First-principles data

| Compound | Symmetry | System | Functional | Remark | Result |
|---|---|---|---|---|---|
| aluminium oxyfluoride | #59 | - | PBEsol+D3(BJ) | - | theoretical band gap 5.5 eV |
| Na5C3N6 | #229 | neutral V(Na) (site 2 of 2), cell size N_atoms = 28 | DFT-r2SCAN | doubtful: the average over energy may be far from the value at the Fermi level itself, and can even change the other way | mean density of states in a window of roughly ±0.4 eV centred on EF 0.504 states/eV per atom |
| ordered Mg0.6Cd0.4O | #71 | - | DFT-PBEsol | - | mean atomic volume 11 Å³/atom |
| BiSb3S3Te3 | - | Cl(Te) (site 1 of 3) in a sheet, 1-in-6 replacement | revPBE+D3(BJ) | doubtful | vacuum work function 3.9 eV |
| tetragonal strontium tungstate (001) | - | film 11.8 angstroms in thickness | DFT (LDA) | - | electron affinity 3.0 eV |
| Li2AgIn | #216 | neutral V(Ag), cell size N_atoms = 32 | DFT-r2SCAN | - | average outward relaxation of the first-neighbor shell around the defect -0.058 Å; maximum atomic displacement in the host lattice 0.092 Å |
| Li8S3O | #221 | - | HSE06+D3(BJ) | - | theoretical widest band gap in the vicinity of the Fermi level 4.098 eV; theoretical E_LUMO − E_HOMO 4.098 eV |
| VNbO4 | #113 | - | DFT-PBEsol | - | unit cell dimension a 4.679 Å; lattice constant c 5.895 Å |
| ordered Sc0.75In0.25N | #215 | - | DFT-PBEsol | doubtful: it includes the strain energy of another functional's geometry | energy of mixing ΔE_mix (reference states: ScN and InN, both in space group F-43m) 0.790 meV per atom |
| ordered Sn0.5Ge0.5Se | - | 2D form | revPBE | doubtful: it relaxed to a cell whose proportions differ from the given one's by over 8% | electron affinity 3.2 eV |
| Mn3FeTe4 (10-10) | #164 | film 7.1 angstroms in thickness | DFT-PBEsol | - | magnetization M 1.6 μB per atom |
| ε-dititanium nitride (001) | #136 | film 4.6 angstroms in thickness | DFT-PBE | - | avg. NN distance rNN 1.966 Å; extent of the slab's atomic coordinates along the surface normal 3.106 Å; shortest interatomic distance d_min 1.911 Å |
| MgMn6Sn3Ge3 | P-6m2 | - | DFT-r2SCAN | - | mean atomic volume 17 Å³/atom |
| MgZn2As2P4 | #111 | - | DFT-r2SCAN | - | mean atomic volume 21 Å³/atom |
| TaMoSe2Te2 | #156 | Br(Te) (next to 3 Ta), 1-in-8 replacement | r2SCAN+D3(BJ) | - | unit cell dimension a 3.471 Å; lattice constant c 13.55 Å; average nearest-neighbor distance at the 3-coordinate dopant site 2.707 Å; lattice volume change on a per-atom basis -1.016 % |
| Ta3WN4 | #187 | Bi(Ta) (site 2 of 2), 1-in-12 replacement | DFT-r2SCAN | - | mean density of states in a window of roughly ±0.4 eV centred on EF 0.239 states/eV per atom |
| magnesium metavanadate (010) | #12 | film 6.9 angstroms in thickness | CHGNet 0.3.0 (machine-learned potential) | - | surface energy per unit area 0.3 J m⁻² |
| GaAl2 | C2/m | (100) surface, 21.0 Å film | DFT-PBEsol | - | avg. NN distance rNN 2.828 Å; extent of the slab's atomic coordinates along the surface normal 18.95 Å; shortest interatomic distance d_min 2.826 Å |
| Fe2Mn | I4/mmm | (001) surface, 15.9 Å film | DFT-r2SCAN | doubtful | mean density of states in a window of roughly ±0.2 eV centred on EF 0.796 states/eV per atom; degree of spin polarisation around EF -17.62 %; max. atomic spin moment ms 2.925 μ_B |
| AgAlSeS | #24 | - | MACE-MPA-0 (machine-learned potential) | - | bulk modulus 53 GPa |
| wolframite InTaO4 | P2/c | neutral Ta-on-In antisite, 24-atom cell | DFT-PBEsol | - | average outward relaxation of the first-neighbor shell around the defect -0.128 Å; maximum atomic displacement in the host lattice 0.151 Å |
| RuRh3Ni2 | C2/m | - | DFT-PBE | - | mean density of states in a window of roughly ±0.4 eV centred on EF 1.522 states/eV per atom; degree of spin polarisation around EF -0.82 %; max. atomic spin moment ms 0.229 μ_B |
| ZrNbC2 | R-3m | neutral Nb vacancy, 28-atom cell | PW91 | - | mean density of states in a window of roughly ±0.4 eV centred on EF 0.276 states/eV per atom |
| Ga3NPAs (010) | #8 | film 5.5 angstroms in thickness | r2SCAN+D3(BJ) | doubtful: it includes the strain energy of another functional's geometry | surface energy per unit area 1.0 J m⁻² |